First-principles data

Calculations on substitutional Cl on the Se site in NaAlSe2 in I-42d (substituted fraction x = 1/16) with M11 (remark: doubtful) yield a calculated widest gap near the Fermi level of 4.019 eV.
With GGA-PBEsol, we obtain for Ti3B4(100) in Immm (thickness t = 7.6 Å) a work function of 4.00 eV.